Relaxed structures from a DFT study of these cases:
- an N dangling bond (backed by two Al and one Ga) with Se in place of the N near the interface of Si3N4 on the polar faces of Al0.25Ga0.75N
- an N dangling bond (backed by two Al and one Ga) near the interface of Si3N4 on the polar faces of Al0.25Ga0.75N

They can include metastable forms and reference structures, such as a clean host or a free molecule. Learned potentials proposed many of the starting structures, and made any amorphous part.

A periodic cell (Al20Ga55H20N145SeSi50, charge +1, net moment 1 μB), relaxed in HSE06:
291
Lattice="11.4786 0 0 -0.4415 11.4701 0 -0.3003 -0.2072 23.7841" pbc="T T T"
Se 10.534 9.642 0.008
H 7.115 10.311 0.009
N 10.174 1.274 0.479
N 0.066 6.555 0.544
N 9.173 4.415 0.683
N 6.988 1.979 0.792
N 3.84 2.721 0.827
N 0.767 3.507 0.833
N 6.082 5.012 0.764
N 2.178 8.872 0.844
N 4.288 11.077 0.768
N 8.264 7.318 0.92
N 5.255 8.025 0.91
N 1.657 0.447 0.955
N 3.11 5.794 0.953
N 7.391 10.418 0.977
Ga 8.727 2.532 1.257
Ga 10.119 7.702 1.311
Al 9.116 11.091 1.273
Ga 6.495 0.291 1.441
Ga 3.379 0.923 1.45
Al 0.405 1.685 1.365
Ga 5.683 3.189 1.403
Ga 10.965 4.826 1.407
Ga 1.802 7.03 1.387
Al 0.989 10.214 1.417
Ga 2.587 4.091 1.466
Ga 7.807 5.533 1.47
Al 4.765 6.257 1.461
Ga 6.987 8.616 1.548
Ga 3.939 9.318 1.503
N 9.216 10.939 3.174
N 0.357 1.753 3.273
N 8.786 2.516 3.255
N 10.964 4.835 3.314
N 10.101 7.829 3.253
N 0.87 10.07 3.298
N 6.521 0.207 3.376
N 3.497 0.954 3.389
N 5.661 3.318 3.358
N 2.577 4.049 3.408
N 7.824 5.535 3.381
N 4.828 6.323 3.377
N 1.737 7.104 3.371
N 6.952 8.607 3.447
N 3.905 9.318 3.421
Ga 1.687 0.451 3.921
Ga 10.096 1.241 3.935
Ga 6.995 2.014 3.944
Al 3.045 5.822 3.932
Ga 10.543 9.645 3.881
Ga 3.906 2.755 4.002
Ga 0.807 3.515 3.978
Ga 9.205 4.28 3.968
Al 6.085 5.049 3.99
Ga -0.028 6.598 3.991
Ga 8.328 7.333 3.98
Al 5.218 8.071 4.023
Al 2.146 8.843 3.998
Ga 7.446 10.43 3.965
Ga 4.343 11.14 4.049
N 10.534 9.647 5.839
N 1.694 0.455 5.885
N 10.096 1.22 5.881
N 6.988 1.955 5.906
N 3.896 2.746 5.936
N 0.776 3.539 5.924
N 9.254 4.294 5.908
N 6.107 5.038 5.868
N 3 5.838 5.852
N -0.032 6.556 5.934
N 8.338 7.356 5.907
N 5.195 8.125 5.895
N 2.164 8.849 5.892
N 7.425 10.451 5.91
N 4.369 11.125 5.99
Al 6.55 0.209 6.536
Ga 8.764 2.491 6.518
Ga 5.669 3.254 6.545
Ga 2.57 4.047 6.532
Al 10.984 4.798 6.529
Ga 7.875 5.553 6.504
Ga 4.774 6.316 6.525
Al 1.723 7.09 6.493
Ga 10.116 7.875 6.526
Ga 6.978 8.64 6.507
Al 3.896 9.36 6.529
Ga 0.827 10.14 6.54
Ga 9.215 10.909 6.535
Ga 3.453 0.96 6.571
Ga 0.384 1.732 6.558
N 6.54 0.211 8.436
N 10.994 4.788 8.42
N 7.83 5.551 8.435
N 1.727 7.092 8.379
N 6.948 8.623 8.446
N 3.923 9.325 8.415
N 3.424 0.996 8.527
N 0.418 1.696 8.524
N 8.761 2.497 8.455
N 5.634 3.279 8.497
N 2.613 4.004 8.486
N 4.828 6.312 8.478
N 10.108 7.91 8.465
N 0.845 10.187 8.511
N 9.215 10.909 8.485
Ga 9.201 4.306 9.031
Ga -0.038 6.601 9.026
Ga 8.317 7.357 9.017
Al 5.225 8.086 9.032
Ga 10.09 1.23 9.109
Ga 6.984 1.994 9.096
Al 3.899 2.754 9.108
Ga 0.844 3.512 9.133
Al 6.109 5.03 9.056
Ga 3.022 5.812 9.094
Ga 2.154 8.854 9.109
Ga 7.431 10.405 9.085
Ga 4.313 11.129 9.067
Al 1.718 0.449 9.167
Ga 10.561 9.69 9.189
N 6.13 4.998 10.947
N -0.017 6.641 10.949
N 8.345 7.379 10.924
N 5.214 8.083 10.918
N 3.904 2.762 11.005
N 9.197 4.31 10.954
N 2.966 5.84 11.039
N 7.434 10.408 11.047
N 4.268 11.044 11.006
N 1.689 0.449 11.09
N 10.071 1.292 11.051
N 7.041 1.977 11.064
N 0.821 3.495 11.128
N 2.179 8.805 11.075
N 10.559 9.752 11.206
Ga 10.97 4.864 11.525
Ga 6.468 0.164 11.593
Al 0.355 1.706 11.647
Al 8.789 2.576 11.578
Ga 5.671 3.226 11.629
Ga 7.863 5.617 11.581
Ga 4.785 6.269 11.558
Ga 10.099 7.898 11.603
Ga 6.986 8.593 11.565
Al 3.928 9.262 11.6
Ga 3.478 0.963 11.705
Al 1.67 7.07 11.675
Ga 2.606 4.056 11.782
Ga 9.134 11.025 11.753
Ga 0.943 10.115 11.862
H 0.238 1.509 13.227
H 3.721 1.12 13.29
N 6.1 0.02 13.427
N 8.945 2.946 13.385
N 10.798 5.199 13.454
N 8.078 5.768 13.496
N 5.013 6.102 13.456
N 1.39 7.156 13.549
N 9.988 7.814 13.497
N 6.978 8.278 13.455
N 4.056 8.686 13.555
N 5.575 3.138 13.733
N 2.953 4.279 13.659
N 9.023 0.006 13.809
N 1.574 9.833 13.814
H 6.545 3.392 13.946
H -0.015 4.536 13.875
Si 9.154 4.565 13.928
H 4.262 9.62 13.942
Si 8.393 7.408 14.005
Si 5.487 7.613 14.04
Si -0.217 6.84 14.111
Si 4.554 4.651 14.213
H 0.453 2.655 14.307
Si 2.381 8.348 14.311
Si 5.612 1.353 14.45
H 9.321 10.984 14.358
Si 6.96 11.195 14.489
Si 8.843 1.727 14.568
N 0.559 3.392 15.015
Si 2.179 3.908 15.124
Si 0.902 10.609 15.107
N 7.264 1.39 15.153
N 1.532 0.81 15.379
N 10.677 10.66 15.53
N 9.207 4.322 15.597
N 3.374 2.749 15.711
N 8.46 7.854 15.716
N 4.663 0.479 15.771
N 10.101 1.845 15.771
N 5.688 7.659 15.755
N 6.593 10.186 15.795
N 4.707 4.842 15.947
N -0.387 6.793 15.868
Si 10.62 3.466 16.025
N 2.807 8.053 16.008
Si -0.092 0.818 16.129
Si 3.029 1.187 16.141
H 9.046 5.118 16.197
N 1.95 5.259 16.254
Si 7.033 8.594 16.286
Si 9.805 7.588 16.742
Si 4.372 7.938 16.743
N 1.284 10.03 16.75
Si 4.539 3.352 16.839
Si 5.268 10.873 16.772
H 6.415 2.059 16.921
Si 0.497 5.759 17
Si 3.445 5.402 17.051
Si -0.365 10.208 17.145
Si 2.511 9.17 17.44
N 4.245 9.583 17.38
N 11.068 4.227 17.469
N 5.694 2.367 17.579
H 6.8 6.075 17.717
N 2.591 1.362 17.787
N 10.295 8.925 17.785
N -0.148 0.321 17.859
N 6.843 0.126 18.038
N 9.402 6.45 17.953
N 4.058 6.711 17.952
N 7.085 8.776 18.011
N 3.504 4.018 18.063
H 2.018 0.633 18.181
N 0.613 6.759 18.437
H 8.771 2.152 18.48
Si 7.934 6 18.651
Si 7.375 10.372 18.722
Si 2.678 2.739 18.787
Si 10.071 3.902 18.906
Si 5.903 1.292 19.005
N 9.651 2.221 18.983
N 8.362 4.445 19.209
Si 10.585 6.523 19.22
N 2.121 8.855 19.185
Si 10.369 0.698 19.272
N 8.975 10.684 19.371
Si 10.116 9.314 19.473
Si 6.496 8.139 19.561
Si 4.273 6.281 19.664
N 4.979 -0.064 19.813
N 1.309 3.04 19.822
Si 1.613 7.276 19.785
N 10.938 4.993 19.937
N 3.826 2.301 19.965
N 5.433 4.918 20.031
N 2.569 5.869 20.124
N 7.495 6.877 20.116
N 4.896 7.938 20.123
N 6.4 2.49 20.227
N 9.912 7.79 20.175
N 6.649 9.764 20.177
Si 7.11 4.054 20.296
N 2.141 0.329 20.36
N -0.022 9.905 20.414
Si 1.717 10.073 20.414
Si 1.138 4.667 20.461
Si 3.773 0.747 20.646
Si 4.897 3.378 20.606
Si 4.755 9.743 20.643
Si 1.133 1.611 20.902
N 10.988 0.954 21.003
H -0.384 10.697 20.956
Si 8.725 7.312 21.278
N 0.709 7.369 21.404
H 0.172 8.235 21.371
N 3.131 9.888 21.525
Si 7.196 10.222 21.751
N 8.362 0.329 22.047
N 7.354 4.331 22.036
N 8.08 8.734 22.102
N 0.791 4.833 22.175
N 9.551 6.046 22.226
N 5.514 10.185 22.247
N 4.064 0.952 22.325
N 4.507 3.65 22.261
H 7.583 0.871 22.444
Si 9.826 1.297 22.375
N 1.674 2.305 22.39
N 10.12 3.064 22.377
H 5.472 6.143 22.401
Si -0.139 6.24 22.499
Si 8.957 4.407 22.699
Si 5.761 4.748 22.793
Si 4.021 10.843 22.804
Si 3.421 2.423 22.891
Si 0.386 3.36 22.895
H 1.935 8.651 23.608
H 7.895 7.197 23.694
H 4.973 7.857 23.675

A periodic cell (Al20Ga55H20N145SeSi50), relaxed in HSE06:
291
Lattice="11.4786 0 0 -0.4415 11.4701 0 -0.3003 -0.2072 23.7841" pbc="T T T"
H 7.226 10.336 0.024
Se 10.621 9.676 0.099
N 10.181 1.276 0.5
N 0.069 6.559 0.544
N 9.174 4.416 0.681
N 6.994 1.992 0.812
N 3.847 2.734 0.829
N 0.767 3.513 0.835
N 6.088 5.025 0.761
N 4.304 11.087 0.776
N 8.285 7.343 0.918
N 5.277 8.036 0.918
N 2.207 8.885 0.868
N 1.687 0.469 0.997
N 3.117 5.805 0.968
N 7.42 10.436 1.009
Ga 8.739 2.535 1.254
Ga 10.133 7.728 1.308
Al 9.151 11.09 1.295
Ga 6.513 0.296 1.435
Al 0.416 1.691 1.373
Ga 5.69 3.205 1.4
Ga 10.965 4.838 1.4
Ga 7.821 5.56 1.446
Ga 1.804 7.045 1.378
Al 1.005 10.23 1.448
Ga 3.407 0.936 1.461
Ga 2.587 4.099 1.46
Al 4.777 6.271 1.457
Ga 7.01 8.631 1.549
Ga 3.963 9.328 1.51
N 9.232 10.949 3.203
N 0.365 1.765 3.287
N 8.796 2.525 3.263
N 10.972 4.845 3.314
N 10.115 7.839 3.265
N 0.894 10.085 3.333
N 6.534 0.215 3.382
N 3.517 0.968 3.405
N 5.67 3.331 3.362
N 2.583 4.059 3.409
N 7.834 5.549 3.371
N 4.839 6.335 3.38
N 1.746 7.116 3.375
N 3.921 9.328 3.434
N 6.964 8.619 3.457
Ga 1.703 0.465 3.923
Ga 10.105 1.252 3.943
Ga 7.004 2.023 3.937
Al 3.054 5.832 3.923
Ga 10.561 9.653 3.886
Ga 3.916 2.769 4.004
Ga 0.813 3.527 3.976
Ga 9.211 4.292 3.96
Al 6.098 5.062 3.983
Ga -0.019 6.609 3.989
Ga 8.342 7.344 3.975
Al 5.233 8.081 4.024
Al 2.162 8.852 4.005
Ga 7.46 10.44 3.969
Ga 4.359 11.149 4.053
N 1.704 0.467 5.894
N 10.104 1.229 5.893
N 6.995 1.963 5.908
N 3.904 2.757 5.942
N 0.783 3.549 5.928
N 9.26 4.303 5.908
N 6.116 5.047 5.867
N 3.008 5.846 5.851
N -0.023 6.563 5.939
N 8.347 7.364 5.91
N 5.204 8.131 5.901
N 2.176 8.854 5.902
N 10.544 9.655 5.851
N 7.433 10.46 5.919
N 4.378 11.133 5.999
Al 6.559 0.217 6.538
Ga 8.769 2.501 6.517
Ga 5.678 3.263 6.542
Ga 2.577 4.057 6.53
Al 10.99 4.806 6.527
Ga 7.883 5.562 6.502
Ga 4.782 6.323 6.521
Al 1.731 7.096 6.492
Ga 10.124 7.882 6.526
Ga 6.988 8.648 6.506
Al 3.905 9.366 6.531
Ga 0.837 10.149 6.54
Ga 9.223 10.916 6.537
Ga 3.462 0.969 6.571
Ga 0.392 1.741 6.559
N 6.545 0.217 8.44
N 10.997 4.793 8.421
N 7.833 5.556 8.436
N 1.732 7.097 8.382
N 6.953 8.628 8.449
N 3.929 9.33 8.418
N 3.429 1.003 8.53
N 0.422 1.702 8.528
N 8.764 2.503 8.457
N 5.638 3.286 8.497
N 2.616 4.01 8.488
N 4.832 6.316 8.479
N 10.112 7.915 8.469
N 0.85 10.192 8.514
N 9.219 10.914 8.49
Ga 9.205 4.312 9.031
Ga -0.034 6.606 9.026
Ga 8.321 7.362 9.017
Al 5.229 8.091 9.032
Ga 10.093 1.235 9.109
Ga 6.987 2 9.096
Al 3.903 2.76 9.108
Ga 0.848 3.518 9.134
Al 6.112 5.035 9.056
Ga 3.026 5.817 9.095
Ga 2.158 8.859 9.109
Ga 7.435 10.41 9.087
Ga 4.317 11.135 9.067
Al 1.722 0.454 9.167
Ga 10.566 9.695 9.191
N 6.131 5.001 10.948
N -0.017 6.643 10.949
N 8.346 7.382 10.924
N 5.214 8.085 10.918
N 3.905 2.766 11.006
N 9.198 4.313 10.953
N 2.966 5.843 11.04
N 7.434 10.411 11.049
N 4.268 11.047 11.006
N 1.689 0.451 11.089
N 10.07 1.294 11.052
N 7.04 1.981 11.065
N 0.821 3.497 11.129
N 2.179 8.807 11.077
N 10.559 9.755 11.21
Ga 10.97 4.866 11.528
Ga 6.468 0.168 11.595
Al 0.356 1.708 11.646
Al 8.789 2.579 11.578
Ga 5.671 3.229 11.633
Ga 7.864 5.62 11.582
Ga 4.784 6.271 11.56
Ga 10.099 7.9 11.605
Ga 6.985 8.595 11.566
Al 3.928 9.264 11.602
Ga 3.477 0.966 11.705
Al 1.669 7.073 11.677
Ga 2.604 4.059 11.784
Ga 9.133 11.027 11.758
Ga 0.944 10.118 11.868
H 0.239 1.504 13.224
H 3.707 1.12 13.288
N 6.094 0.024 13.427
N 8.943 2.944 13.384
N 10.795 5.199 13.453
N 8.075 5.766 13.495
N 5.006 6.101 13.457
N 1.384 7.157 13.548
N 9.983 7.811 13.496
N 6.972 8.273 13.451
N 4.05 8.686 13.554
N 5.567 3.139 13.736
N 2.943 4.281 13.661
N 9.018 0.004 13.809
N 1.567 9.832 13.816
H -0.021 4.534 13.879
Si 9.151 4.564 13.929
H 4.257 9.618 13.946
H 6.536 3.394 13.953
Si 8.387 7.408 14.007
Si 5.481 7.612 14.042
Si -0.222 6.839 14.116
Si 4.543 4.652 14.218
H 0.447 2.647 14.307
Si 2.375 8.347 14.315
H 9.314 10.983 14.363
Si 5.607 1.353 14.457
Si 6.952 11.195 14.491
Si 8.839 1.726 14.568
N 0.549 3.389 15.008
Si 2.167 3.909 15.127
Si 0.89 10.603 15.113
N 7.26 1.391 15.152
N 1.519 0.804 15.383
N 10.666 10.651 15.534
N 9.202 4.316 15.595
N 3.36 2.746 15.707
N 8.452 7.853 15.713
N 4.654 0.478 15.768
N 10.097 1.838 15.768
N 5.679 7.657 15.752
N 6.58 10.181 15.787
N 4.688 4.839 15.949
N -0.397 6.789 15.866
Si 10.614 3.458 16.025
N 2.799 8.047 16.005
Si -0.104 0.806 16.14
Si 3.017 1.184 16.143
H 9.041 5.107 16.202
N 1.932 5.257 16.256
Si 7.024 8.591 16.291
Si 9.794 7.58 16.746
Si 4.364 7.933 16.746
N 1.272 10.018 16.749
Si 4.52 3.349 16.843
Si 5.259 10.87 16.775
H 6.401 2.062 16.929
Si 0.475 5.752 17.01
Si 3.425 5.399 17.057
Si -0.377 10.196 17.153
Si 2.5 9.161 17.446
N 4.231 9.58 17.374
N 11.059 4.213 17.469
N 5.674 2.365 17.581
H 6.812 6.025 17.645
N 2.583 1.36 17.788
N 10.282 8.912 17.786
N -0.156 0.311 17.862
N 9.394 6.429 17.939
N 6.827 0.127 18.029
N 4.043 6.707 17.951
N 7.066 8.771 18.005
N 3.481 4.01 18.061
H 2.023 0.624 18.19
N 0.584 6.75 18.444
H 8.736 2.14 18.533
Si 7.915 5.977 18.619
Si 7.347 10.365 18.728
Si 2.66 2.734 18.797
Si 10.052 3.888 18.905
Si 5.888 1.284 19.009
N 9.644 2.206 18.982
N 8.343 4.421 19.186
Si 10.548 6.518 19.235
N 2.103 8.845 19.181
Si 10.354 0.679 19.28
N 8.957 10.672 19.356
Si 10.084 9.293 19.482
Si 6.486 8.125 19.571
Si 4.26 6.282 19.671
N 4.959 -0.059 19.807
N 1.285 3.031 19.822
Si 1.588 7.267 19.786
N 10.916 4.98 19.933
N 3.798 2.3 19.983
N 5.41 4.906 20.025
N 2.549 5.862 20.12
N 7.471 6.834 20.064
N 4.878 7.928 20.123
N 6.385 2.487 20.223
N 9.859 7.778 20.179
N 6.609 9.764 20.159
Si 7.094 4.059 20.288
N 2.123 0.323 20.357
N -0.039 9.891 20.403
Si 1.7 10.066 20.414
Si 1.113 4.659 20.462
Si 4.884 3.37 20.61
Si 4.758 9.744 20.646
Si 3.755 0.737 20.654
Si 1.115 1.601 20.906
N 10.976 0.935 21.005
H -0.405 10.67 20.96
Si 8.642 7.342 21.309
N 0.678 7.358 21.393
H 0.132 8.218 21.357
N 3.116 9.893 21.517
Si 7.215 10.06 21.77
N 7.342 4.324 22.03
N 8.373 0.239 22.058
N 0.769 4.824 22.175
N 9.535 6.026 22.219
N 8.022 8.64 22.16
N 4.053 0.944 22.332
N 4.502 3.646 22.266
N 5.499 10.154 22.252
H 7.571 0.784 22.392
Si 9.801 1.254 22.38
N 1.662 2.296 22.393
N 10.103 3.036 22.38
H 5.457 6.14 22.392
Si -0.175 6.23 22.49
Si 8.953 4.403 22.688
Si 5.757 4.75 22.788
Si 4.028 10.832 22.804
Si 3.415 2.418 22.892
Si 0.366 3.348 22.894
H 1.948 8.682 23.631
H 7.924 7.322 23.694
H 5.007 7.885 23.683
